Simulation summary

Compound; Symmetry; Functional; Remark; Result
Au2NiSr6; R-3; DFT (r2SCAN); -; elastic constant C15 -2.6 GPa
LiPt3B; P-62m; DFT (r2SCAN); metallic, and in good metals electrons carry most of the heat; "bulk/shear modulus ratio 3.68; longitudinal wave speed c_L 4.28 km s⁻¹; S-wave velocity V_S 1.91 km s⁻¹; average sound velocity 2.15 km s⁻¹; characteristic Debye temperature Θ 267 K; κ_min 0.78 W m⁻¹ K⁻¹"
Np3PbCs2S8; R3m; r2SCAN+rVV10; -; formation energy from the elements -1.55 eV per atom
Cs2MgSe2O6; R-3m; DFT (r2SCAN); -; V/N 17.6 Å3/atom
TlCd3Cl7; C2/m; r2SCAN + SOC; -; "valence-band spin splitting 0.00 meV; spin-splitting parameter α of the valence band 0.00 eV Å; spin-orbit-induced spin splitting in the conduction band 0.00 meV; spin-splitting parameter α of the conduction band 0.00 eV Å"
Sc4Sb2O; I4/mmm; DFT (r2SCAN); metallic, and in good metals electrons carry most of the heat; "bulk/shear modulus ratio 2.10; longitudinal wave speed c_L 5.33 km s⁻¹; S-wave velocity V_S 2.87 km s⁻¹; average sound velocity 3.21 km s⁻¹; characteristic Debye temperature Θ 352 K; κ_min 0.84 W m⁻¹ K⁻¹"
Y3FeAlS7; P63; hybrid DFT (HSE06); -; calculated band gap E_g 2.50 eV
SnGaPt2; P-6m2; DFT (r2SCAN); -; "interband contribution to ε_2 at 3 eV 9.8; interband contribution to ε_2 at 5 eV 9.6"
PtCeSi2; Cmcm; DFT (r2SCAN); -; "Ce-5d N(E_F) per eV per Ce atom 0.49; Ce-4f N(E_F) per eV per Ce atom 1.49; Pt-5d N(E_F) per eV per Pt atom 0.15; Si-3p N(E_F) per eV per Si atom 0.19"
Mo3Te2Se7Br10; P-1; hybrid DFT (HSE06); -; calculated band gap E_g 2.39 eV
Zr3O; P6322; DFT (r2SCAN); -; "wavelength of the reflectance dip 690 nm; dip reflectance 51 %"
Cr2NiAg2Se6; C2/m; DFT (r2SCAN); metallic, and in good metals electrons carry most of the heat; "bulk/shear modulus ratio 3.48; longitudinal wave speed c_L 3.59 km s⁻¹; S-wave velocity V_S 1.63 km s⁻¹; average sound velocity 1.84 km s⁻¹; characteristic Debye temperature Θ 200 K; κ_min 0.51 W m⁻¹ K⁻¹"
Ga3Cu3Mg; R-3; DFT (r2SCAN); -; "average QTAIM atomic volume of Mg 6.1 Å3; average QTAIM atomic volume of Cu 16.4 Å3; average QTAIM atomic volume of Ga 18.0 Å3"
Pu2BaCl8; Cm; r2SCAN+U; -; "modulus of the Pu atomic spin moment with SO coupling 4.61 Bohr magnetons; net spin magnetisation including spin-orbit coupling 9.70 μB per formula unit"
Ga3TaZr4; I4/mcm; DFT (r2SCAN); -; "mean Bader effective charge Q_B of Zr 1.12 e; mean Bader effective charge Q_B of Ta 0.14 e; mean Bader effective charge Q_B of Ga -1.54 e"
Ga2Pd5Mg; I4/mmm; DFT (r2SCAN); -; density of electronic states at ε_F 0.20 per eV per atom
Bi2Rh3As2; P21/c; DFT (r2SCAN); -; DOS(E_F) (with SOC) 0.62 per eV per atom
Cd2RbF5; Immm; hybrid DFT (HSE06); -; "calculated minimum direct band gap 5.86 eV; calculated band gap with SOC 5.52 eV"
ZrCaNa2O4; P2/m; r2SCAN + SOC; -; "valence-band spin splitting 0.00 meV; spin-splitting parameter α of the valence band 0.00 eV Å; spin-orbit-induced spin splitting in the conduction band 0.00 meV; spin-splitting parameter α of the conduction band 0.00 eV Å"
Mn4Sb3As; P-6m2; DFT (r2SCAN); -; "modulus of rigidity (G) 32.6 GPa; modulus of elasticity 81.5 GPa; Poisson's ratio (μ) 0.25; density ρ 6.63 g/cm^3; bulk modulus under hydrostatic loading 52.7 GPa; universal elastic anisotropy (A_U) 0.47"
Tl4CePu3S8; R-3m; r2SCAN+rVV10; -; "mean Bader effective charge Q_B of Tl 0.59 e; mean Bader effective charge Q_B of Ce 1.85 e; mean Bader effective charge Q_B of Pu 1.81 e; mean Bader effective charge Q_B of S -1.21 e"
HfSc2Se4; C2/m; DFT (r2SCAN); -; "R(450 nm) 26 %; R(550 nm) 18 %; R(633 nm) 21 %; R(650 nm) 25 %"
C26H36N2O10Zn; C2; r2SCAN+rVV10; -; "mean Bader effective charge Q_B of N -1.11 e; mean Bader effective charge Q_B of H 0.16 e; mean Bader effective charge Q_B of Zn 1.40 e; mean Bader effective charge Q_B of C 0.30 e; mean Bader effective charge Q_B of O -1.26 e"
Pt5Ge; C2/m; DFT (r2SCAN); -; "mean Bader effective charge Q_B of Pt -0.16 e; mean Bader effective charge Q_B of Ge 0.82 e"
NiCa2Te4O10Cl2; P-1; r2SCAN+U; -; "calcium electric field gradient (V_zz) 2.85 ×10²¹ V/m²; EFG asymmetry parameter η at the Ca site 0.74; modulus of the calcium nuclear quadrupole coupling e²Qq/h 2.81 MHz; max. NQR freq. (Ca) 0.567 MHz; nickel electric field gradient (V_zz) 6.58 ×10²¹ V/m²; EFG asymmetry parameter η at the Ni site 0.73"
Zn3Ni2Y4; P2/m; DFT (r2SCAN); -; "interband contribution to ε_2 at 3 eV 9.8; interband contribution to ε_2 at 5 eV 6.3"
Tl2(OH)Cl; P21/m; r2SCAN+rVV10; -; "effective hole mass for density of states calculations 4.5 m_e; effective density of states at the valence band edge at room temperature 2.4e+20 per cm³; energy offset between the first and second valence bands 0.10 eV"
Sc4CS2; Cmmm; DFT (r2SCAN); metallic, and in good metals electrons carry most of the heat; "electronic part of the thermal conductivity at room temperature derived from the electrical resistivity via the W–F law 26 W m⁻¹ K⁻¹; bulk/shear modulus ratio 1.40; longitudinal wave speed c_L 7.36 km s⁻¹; S-wave velocity V_S 4.45 km s⁻¹; average sound velocity 4.92 km s⁻¹; characteristic Debye temperature Θ 555 K; κ_min 1.3 W m⁻¹ K⁻¹"
In2Mg2Ba; P4/nmm; DFT (r2SCAN); -; "interband contribution to ε_2 at 3 eV 13; interband contribution to ε_2 at 5 eV 3.2"
Co2Ge; P4/nmm; DFT (r2SCAN); -; "saturation magnetisation μ_0M_s 0.78 T; spin polarisation P(E_F) -33 %"
CuFe2Cl8; C2/m; r2SCAN+U+rVV10; -; V/N 24.7 Å3/atom
BaAgAs; I41md; hybrid DFT (HSE06); -; "calculated minimum direct band gap 0.62 eV; calculated band gap with SOC 0.54 eV; calculated min. direct gap (incl. SOC) 0.61 eV"